Compound; Symmetry; Case; Method; Mean outward shift of the defect site's first shell of neighbours [Å]; Largest shift of a host atom [Å]
MoPtSe3Te; P3m1; neutral vacancy on the Mo sublattice (V_Mo), 24-atom supercell; rev-vdW-DF2; -0.046; 0.146